DFT results

We ran rev-vdW-DF2 on an ordered monolayer of the thiol C11H25NS (R-SH → RS* + ½ H2, R = 11-aminoundecyl) on (110) face of bare molybdenum (4.77 molecules per nm², 1 per cell) (remark: this kind of calculation missed its lab check; such tilts were far too large) and found that its θ_tilt of the chains (vs surface normal) is 34 deg.

We ran rev-vdW-DF2 on an ordered monolayer of the phosphonic acid C12H27O3P (R-PO(OH)2 → RPO3* + H2, R = dodecyl) on (111) face of bare platinum (5 molecules per nm², 1 per cell) (remark: this kind of calculation missed its lab check; such tilts were far too large) and found that its θ_tilt of the chains (vs surface normal) is 33 deg.

We ran rev-vdW-DF2 on an ordered monolayer of the alcohol C4H10O (R-OH → RO* + ½ H2, R = butyl) on (111) face of bare rhodium (4.02 molecules per nm², 1 per cell) (remark: this kind of calculation missed its lab check; such tilts were far too large) and found that its θ_tilt of the chains (vs surface normal) is 45 deg.

When an ordered monolayer of the phosphonic acid C12H27O3P (R-PO(OH)2 → RPO3H* + ½ H2, R = dodecyl) on (111) face of bare palladium (3.81 molecules per nm², 1 per cell) is calculated with rev-vdW-DF2 (remark: this kind of calculation missed its lab check; r2SCAN+rVV10's magnetism here may be an artefact; such tilts were far too large), the θ_tilt of the chains (vs surface normal) is 50 deg.

We ran rev-vdW-DF2 on an ordered monolayer of the phosphonic acid C10H6F17O3P (R-PO(OH)2 → RPO3H* + ½ H2, R = 1H,1H,2H,2H-perfluorodecyl) on (0001) face of bare cobalt (3.17 molecules per nm², 1 per cell) (remark: this kind of calculation missed its lab check; such tilts were far too large) and found that its θ_tilt of the chains (vs surface normal) is 43 deg.

When an ordered monolayer of the amine C18H39N (R-NH2 → RNH2*, R = octadecyl) on uncoated RuO₂(110) substrate (2.55 molecules per nm², 1 per cell) is calculated with rev-vdW-DF2 (remark: this kind of calculation missed its lab check; r2SCAN+rVV10's magnetism here may be an artefact; such tilts were far too large; without spin, though the layer may be magnetic), the θ_tilt of the chains (vs surface normal) is 64 deg.

When an ordered monolayer of the sulfonic acid C10H5F17O3S (R-SO3H → RSO3* + ½ H2, R = 1H,1H,2H,2H-perfluorodecyl) on bare Cu(100) (2.63 molecules per nm², 1 per cell) is calculated with rev-vdW-DF2 (remark: this kind of calculation missed its lab check; such tilts were far too large), the θ_tilt of the chains (vs surface normal) is 52 deg.

When an ordered monolayer of the phosphonic acid C8H19O3P (R-PO(OH)2 → RPO3H* + ½ H2, R = octyl) on bare Nb(110) (4.34 molecules per nm², 1 per cell) is calculated with rev-vdW-DF2 (remark: this kind of calculation missed its lab check; such tilts were far too large), the θ_tilt of the chains (vs surface normal) is 37 deg.

We ran rev-vdW-DF2 on an ordered monolayer of the thiol C7H8S (R-SH → RS* + ½ H2, R = benzyl) on (111) face of bare silver (3.47 molecules per nm², 1 per cell) (remark: this kind of calculation missed its lab check; without the metal adatoms that real thiolates bind; such tilts were far too large) and found that its θ_tilt of the chains (vs surface normal) is 66 deg.

When an ordered monolayer of the phosphonic acid C12H11O3P (R-PO(OH)2 → RPO3H* + H*, R = biphenyl-4-yl, H* on a surface anion) on pristine (110) surface of rutile SnO₂ (2.33 molecules per nm², 1 per cell) is calculated with rev-vdW-DF2 (remark: this kind of calculation missed its lab check; sensitive to the slab's thickness; such tilts were far too large; protons moved, so the layer isn't quite the equation's product), the θ_tilt of the chains (vs surface normal) is 57 deg.

When an ordered monolayer of the silanetriol C6H7F9O3Si (O-H* + R-Si(OH)3 → O-Si(OH)2R* + H2O, R = 1H,1H,2H,2H-perfluorohexyl) on OH/NH-terminated β-Si₃N₄(0001) (6.0 and 6.0 nm⁻², respectively) (2 molecules per nm², 1 per cell) is calculated with rev-vdW-DF2 (remark: this kind of calculation missed its lab check; such tilts were far too large; the silanes aren't cross-linked), the θ_tilt of the chains (vs surface normal) is 62 deg.

We ran rev-vdW-DF2 on an ordered monolayer of the phosphonic acid C10H6F17O3P (R-PO(OH)2 → RPO3H* + H*, R = 1H,1H,2H,2H-perfluorodecyl, H* on a surface anion) on bare hex-La₂O₃(0001) (2.49 molecules per nm², 1 per cell) (remark: this kind of calculation missed its lab check; such tilts were far too large; protons moved, so the layer isn't quite the equation's product; includes a rearrangement of the surface) and found that its θ_tilt of the chains (vs surface normal) is 52 deg.

When an ordered monolayer of the aminosilane C8H21NSi (O-H* + R-SiMe2(NMe2) → O-SiMe2R* + HNMe2, R = butyl) on 4H-SiC(0001), with one OH on each top Si atom (2.44 molecules per nm², 1 per cell) is calculated with rev-vdW-DF2 (remark: this kind of calculation missed its lab check; on the hexagonally stacked one of this polytype's two terraces; such tilts were far too large), the θ_tilt of the chains (vs surface normal) is 55 deg.

We ran rev-vdW-DF2 on an ordered monolayer of the phosphonic acid C6H6F9O3P (R-PO(OH)2 → RPO3H* + ½ H2, R = 1H,1H,2H,2H-perfluorohexyl) on (110) face of bare tantalum (2.61 molecules per nm², 1 per cell) (remark: this kind of calculation missed its lab check; such tilts were far too large) and found that its θ_tilt of the chains (vs surface normal) is 55 deg.